Simulation summary

[r2SCAN] monoclinic La-Ni-Ga compound LaNiGa (010) (space group P21/c, monoclinic), Ni termination above LaGa: work function = 3.4 eV
[r2SCAN] Pr2Pd2In (space group P4/mbm), (110) surface, ending in half a plane of Pr over 2 In: work function = 3.6 eV
[r2SCAN+rVV10] tetragonal AgTe2Se (001) (space group I4mm, tetragonal), TeSe termination above AgTe: work function = 4.8 eV
[r2SCAN] trigonal Ba-Pd-Ag compound Ba6Pd2Ag (10-10) (space group P-31m, trigonal), Ba2Pd termination above Ba2Pd: work function = 2.3 eV
[r2SCAN] tetragonal Sr-Ir-Pd-Sn compound Sr2IrPd3Sn4 (001) (space group P-4m2, tetragonal), half a plane of Sr termination above Sn: work function = 2.2 eV
[r2SCAN] cubic Mg-Ag-Ga compound MgAg2Ga (110) (space group Fm-3m, cubic), MgAg2Ga termination above MgAg2Ga: work function = 4.3 eV
[r2SCAN] orthorhombic Cu2AlS3 (copper aluminum sulfide) (space group Imm2, orthorhombic), (031) face, Cu2Al termination above 3 S: work function = 5.1 eV
[r2SCAN] trigonal NiCuSb2 (nickel copper antimonide) (space group P-3m1, trigonal), (10-11) face, Sb termination above Cu: work function = 4.6 eV
[r2SCAN] C14 NdRe2 (0001), half a plane of Re termination above Nd: work function = 2.5 eV
[r2SCAN] BaPt5 (space group P6/mmm), (10-11) surface, ending in Pt over Pt and BaPt2: work function = 4.6 eV
[r2SCAN] orthorhombic Y-Ni-Ga compound YNiGa (100) (space group Pnma, orthorhombic), Ga termination above Ni: work function = 4.4 eV
[r2SCAN] tetragonal Sr4Cu2Fe3O8Se2 (101) (space group I4/mmm, tetragonal), 2 Se termination above 2 Cu: work function = 3.4 eV
[r2SCAN] monoclinic Sr11Mg2Si10 (strontium magnesium silicide) (space group C2/m, monoclinic), (001) face, half a plane of Sr termination above Mg: work function = 3.0 eV
[r2SCAN] triclinic YAg2CuF8 (yttrium silver copper fluoride) (space group P-1, triclinic), (011) face, half a plane of Cu termination above F: work function = 7.1 eV
[r2SCAN] hexagonal TbAuGe (terbium gold germanide) (space group P63mc, hexagonal), (0001) face, Au termination above Ge: work function = 5.0 eV
[r2SCAN] tetragonal Sc2Rh5ZnB2 (scandium rhodium zinc boride) (space group P4/mbm, tetragonal), (210) face, Rh2B2 termination above Rh: work function = 4.7 eV